First-principles data

Crystal; Symmetry; Case; Functional; Remark; Result
tetragonal LaCuAl2Ga; I4mm, tetragonal; biaxial ε∥ = -1.5%, (001) plane; HSE06; -; volume 19.2 Å³/atom
Na2Sb2STe2Se; P1; -; HSE06; -; energy of formation -0.59 eV/atom
trigonal LiLaAg2P2; P-3m1, trigonal; -; MACE-MPA-0 (machine-learned potential); without LO-TO splitting; top optical phonon 292 cm-1
tetragonal SnTe3; P4/mmm, tetragonal; -; HSE06; doubtful; lowest optical phonon at the zone centre (negative if imaginary) 24.83 cm⁻¹
trigonal In3GaP4; P3m1, trigonal; -; PBEsol; -; lowest optical phonon at the zone centre (negative if imaginary) 44.72 cm⁻¹
tetragonal In5P4As; I-4, tetragonal; -; PET-OMat-S (machine-learned potential); -; "lowest optical phonon at the zone centre (negative if imaginary) 68.44 cm⁻¹; mean lattice thermal conductivity at 300 K 37.47 W/(m K); lattice thermal conductivity across the c axis at 300 K 38.26 W/(m K); lattice thermal conductivity along the c axis at 300 K 35.89 W/(m K); mean lattice thermal conductivity at 300 K with a single isotope of each element 37.61 W/(m K)"
rhombohedral ScTaN2; R3m, rhombohedral; -; RPA@r²SCAN; doubtful: it includes the strain energy of another functional's geometry; energy of formation -1.66 eV/atom
Ba4Pt2ZnCuSb4; Imm2; -2% uniaxial strain along [001]; r2SCAN; -; lowest optical phonon at the zone centre (negative if imaginary) 47.85 cm⁻¹
KH2I; Pmmn; -; r²SCAN+D3(BJ); -; calculated smallest direct gap 4.930 eV
MgBi2HfO6; R3; -; PBEsol; -; "lowest optical phonon at the zone centre (negative if imaginary) 75.13 cm⁻¹; mean electronic relative permittivity 5.817; long-wavelength refractive index (mean over directions) 2.412; birefringence (extraordinary less ordinary index) -0.069"
monoclinic Zr4Co4ZnAg; C2/m, monoclinic; -; PET-OMat-S (machine-learned potential); -; volume 16.2 Å³/atom
monoclinic Sb2SSe2; C2/m, monoclinic; -; LDA; -; highest zone-centre vibration of the computed cell 254.5 cm⁻¹
Ta2BeNb3; R-3m; -; PET-OMat-S (machine-learned potential); -; "shear modulus (Hill average) 42.89 GPa; Young's modulus (Hill average) 118.3 GPa; elastic constant C11 218.7 GPa; elastic constant C12 137.2 GPa; elastic constant C13 133.3 GPa; elastic constant C33 220.2 GPa"
cubic Ba2LaAuO6; Fm-3m, cubic; -; PBEsol; -; "lowest optical phonon at the zone centre (negative if imaginary) -85.02 cm⁻¹; mean electronic relative permittivity 6.036; long-wavelength refractive index (mean over directions) 2.457; birefringence (extraordinary less ordinary index) 0.000"
tetragonal Hf4RhCd; P4/mmm, tetragonal; -; TPSS; -; volume 20.0 Å³/atom
tetragonal Ba2AuInO4; P4/mmm, tetragonal; -; HSE06; doubtful: the result may have an error that comes from the set-up or the analysis; median energy of the optical transitions 8.602 eV